PBEsol gives K2HOCl in P21/m (+2% uniaxial strain along [001], other dimensions held) a calculated smallest direct gap of 3.780 eV.
PBEsol predicts that LaIr3Rh2 in P6/mmm has an elastic modulus C33 of 440.4 GPa, an elastic modulus C44 of 99.15 GPa, an unscreened plasma energy averaged over polarisation directions of 5.147 eV, an ab-plane unscreened plasma frequency of 4.915 eV, a free-carrier plasma energy in the c direction of 5.581 eV and a bulk resistivity × MFP, directional mean of 7.841 10⁻¹⁶ Ω m².